The F$_{\mathrm{i}}$–F$_{\mathrm{i}}$ center in GaN (charge -1, spin 1/2, about Cs symmetry, nucleus: F with 1 Ga at 1.92 Å, part of the defect, 2.28 Å from the atom with the most spin, mean of 2 alike) was studied in DD-PBE0 on HSE06 geometries, where its ¹⁹F isotropic hyperfine interaction A$_{iso}$ equals 137 MHz, its ¹⁹F dipolar hyperfine coupling T (A∥ = A$_{iso}$ + 2T) equals 72.7 MHz and its atomic spin population (Voronoi partitioning) equals 0.037 electrons. The F$_{\mathrm{i}}$–H$_{\mathrm{i}}$ center in monoclinic HfO$_2$ (P2$_1$/c) (charge +1, spin 1/2, about C1 symmetry, nucleus: F with 2 O at 2.12 to 2.29 Å and 3 Hf at 2.22 to 2.48 Å, part of the defect, 2.12 Å from the atom with the most spin) was studied in PBEsol on HSE06 geometries (remark: in a test radical the isotropic part was over 25% off the all-electron value), where its ¹⁹F isotropic hyperfine interaction A$_{iso}$ equals 260 MHz and its ¹⁹F dipolar hyperfine coupling T (A∥ = A$_{iso}$ + 2T) equals 168 MHz. F on O's site next to a vacancy of Ge in rutile GeO2 (P42/mnm) (charge -2, spin 1/2, about Cs symmetry, nucleus: F with 2 Ge at 1.90 to 1.91 Å, part of the defect, 3.97 Å from the atom with the most spin) was studied in PBEsol on HSE06 geometries (remark: in a test radical the isotropic part was over 25% off the all-electron value), where its ¹⁹F isotropic hyperfine interaction A$_{iso}$ equals -1.40 MHz and its ¹⁹F dipolar hyperfine coupling T (A∥ = A$_{iso}$ + 2T) equals 0.56 MHz. Within r2SCAN on HSE06 geometries, the F$_{\mathrm{O}}$–Sn$_{\mathrm{Si}}$ center in α-quartz SiO$_2$ (charge 0, spin 1/2, about C1 symmetry, nucleus: F with 1 Si at 1.58 Å, part of the defect, 2.9 Å from the atom with the most spin) (remark: in a test radical the isotropic part was over 25% off the all-electron value) is found to have a ¹⁹F isotropic hyperfine interaction A$_{iso}$ of 5.63 MHz and a ¹⁹F dipolar hyperfine coupling T (A∥ = A$_{iso}$ + 2T) of 1.16 MHz. The F$_{\mathrm{O}}$ defect in cubic Y$_2$O$_3$ (charge 0, spin 1/2, about C1 symmetry, nucleus: F with 4 Y at 2.33 to 2.60 Å, part of the defect, 2.6 Å from the atom with the most spin) was studied in PBEsol on HSE06 geometries (remark: this charge is never the stable one; in a test radical the isotropic part was over 25% off the all-electron value), where its ¹⁹F isotropic hyperfine interaction A$_{iso}$ equals 109 MHz and its ¹⁹F dipolar hyperfine coupling T (A∥ = A$_{iso}$ + 2T) equals 4.99 MHz. Within HSE06, F on C's site in C (Fd-3m) (charge -1, spin 1, about C3v symmetry, nucleus: F with 1 C at 1.33 Å, part of the defect, 2.02 Å from the atom with the most spin) (remark: in a test radical the isotropic part was over 25% off the all-electron value) is found to have a ¹⁹F isotropic hyperfine interaction A$_{iso}$ of -80.4 MHz and a ¹⁹F dipolar hyperfine coupling T (A∥ = A$_{iso}$ + 2T) of -49.1 MHz. The F$_{\mathrm{i}}$–H$_{\mathrm{i}}$ center in monoclinic ZrO$_2$ (P2$_1$/c) (charge +1, spin 1/2, about C1 symmetry, nucleus: F with 2 O at 2.14 to 2.31 Å and 3 Zr at 2.25 to 2.47 Å, part of the defect, 2.14 Å from the atom with the most spin) was studied in PBEsol on HSE06 geometries (remark: in a test radical the isotropic part was over 25% off the all-electron value), where its ¹⁹F isotropic hyperfine interaction A$_{iso}$ equals 249 MHz and its ¹⁹F dipolar hyperfine coupling T (A∥ = A$_{iso}$ + 2T) equals 165 MHz. The C$_{\mathrm{Si}}$–F$_{\mathrm{i}}$ center in Si (charge 0, spin 1/2, about Cs symmetry, nucleus: F with 2 Si at 1.75 to 1.83 Å, part of the defect, 1.83 Å from the atom with the most spin) was studied in r2SCAN on HSE06 geometries (remark: this charge is never the stable one; probably depends on the cell's size; rough, as it's sensitive to the k-mesh; in a test radical the isotropic part was over 25% off the all-electron value), where its ¹⁹F isotropic hyperfine interaction A$_{iso}$ equals 169 MHz and its ¹⁹F dipolar hyperfine coupling T (A∥ = A$_{iso}$ + 2T) equals 6.70 MHz. Within PBEsol on HSE06 geometries, the Sn$_{\mathrm{Ga}}$–F$_{\mathrm{i}}$ center in InGaZnO$_4$ (P2/m) (Ga and Zn ordered in rows, charge +1, spin 1/2, about Cs symmetry, nucleus: F with 2 Zn at 1.95 Å and 1 Sn at 2.07 Å, part of the defect, 2.29 Å from the atom with the most spin) (remark: in a test radical the isotropic part was over 25% off the all-electron value) is found to have a ¹⁹F isotropic hyperfine interaction A$_{iso}$ of 88.1 MHz and a ¹⁹F dipolar hyperfine coupling T (A∥ = A$_{iso}$ + 2T) of 50.1 MHz. Within PBEsol on HSE06 geometries, F on As's site in zinc-blende GaAs (F-43m) (charge +1, spin 1/2, about Cs symmetry, nucleus: F with 2 Ga at 2.04 to 2.05 Å, part of the defect, 3.13 Å from the atom with the most spin) (remark: this charge is never the stable one; in a test radical the isotropic part was over 25% off the all-electron value) is found to have a ¹⁹F isotropic hyperfine interaction A$_{iso}$ of 524 MHz and a ¹⁹F dipolar hyperfine coupling T (A∥ = A$_{iso}$ + 2T) of 21.2 MHz. Within r2SCAN on HSE06 geometries, the F$_{\mathrm{O}}$–H$_{\mathrm{i}}$ center in alpha-Al$_2$O$_3$ (R$\bar{3}$c) (charge +1, spin 1/2, about C1 symmetry, nucleus: F with 4 Al at 1.93 to 2.20 Å and 1 H at 2.01 Å, part of the defect, 2.01 Å from the atom with the most spin) (remark: this charge is never the stable one; in a test radical the isotropic part was over 25% off the all-electron value) is found to have a ¹⁹F isotropic hyperfine interaction A$_{iso}$ of 318 MHz and a ¹⁹F dipolar hyperfine coupling T (A∥ = A$_{iso}$ + 2T) of 60.1 MHz.